Computed values

Formula; Space group; Case; Method; Remark; Result
amorphous In-Ga-Zn oxide (In:Ga:Zn = 1:3:2); -; Ga atom (bonded to 4 O at 1.80 to 1.93 Å), defect-free, quenched sample 2; r2SCAN with semicore states; "such values missed their lab check; a learned potential made the glass"; ⁷¹Ga NMR quadrupolar coupling parameter C_Q 30.0 MHz
Al3Ta; I4/mmm; Al vacancy, the 2b Al site, D022 structure; r2SCAN + dilute-defect thermodynamics; not checked against measurements; effective defect formation energy in the stoichiometric compound at low temperature 1.59 eV
acid dissociation [Mo(OH)4(H2O)2] ⇌ [Mo(OH)5(H2O)]⁻ + H⁺ in water; -; -; ωB97M-V/SMD//B3LYP-D4 with 12 explicit outer waters; "this method missed its lab check; the method's mean absolute error on like measurements is 1.6 log units"; "negative base-10 logarithm of the acid dissociation constant at 25 °C 8.1; standard reaction free energy ΔG° at 25 °C 46.1 kJ mol⁻¹"
the gas-phase reaction Al(C2H5)2I → AlH(C2H5)I + C2H4; -; -; CCSD(T)//PBE0-D3(BJ); the same calculation in ωB97M-V missed its lab check on main-group barriers; ΔH‡(298 K), single step 140.4 kJ mol⁻¹
orthorhombic Nb3B4; No. 71; r2SCAN-optimized geometry with lattice parameters a < b < c; LAK + Boltzmann transport with a constant mean free path; the same calculation in r2SCAN missed its lab check; "nH(295 K) from the magnitude of the mean Hall coefficient 4.45 ×10²² cm⁻³; μH/λ at 295 K (mean free path λ in nm) 1.32 cm² V⁻¹ s⁻¹"
β-Si3N4(0001) with 6.0 surface NH2 and 6.0 surface NH species per square nanometre; -; "reaction N-Hf(C5H5)(NMe2)2* + N2H4 → N-Hf(C5H5)(NMe2)(NHNH2)* + HNMe2 (co-reactant's ligand exchange; following N-H* + HfCp(NMe2)3 → N-Hf(C5H5)(NMe2)2* + HNMe2; the grafted Hf is bonded to one NH of the surface), 1.50 nm² surface cell"; r2SCAN+rVV10; -; formed Hf-N bond length in the final state (FS) 2.03 Å
a parallel bilayer of MoSe2 sliding from AbA BcB to AbA CaC stacking; -; at -4% biaxial strain, sites lettered from the bottom, anions in capitals; DFT-LDA; the same calculation in r2SCAN+rVV10 missed its lab check; width of a shear domain wall in the Frenkel–Kontorova model 4.28 nm
fluorinated bixbyite In2O3(111) with 3.4 bridging F per nm², after 0.6 O per nm² were each swapped for 2 F; -; 1.78 nm² surface cell; r2SCAN+rVV10; -; "VBM of the upper half of the slab vs. vacuum -7.30 eV; lowest unoccupied eigenvalue of the upper half of the slab, aligned to the vacuum level -5.51 eV"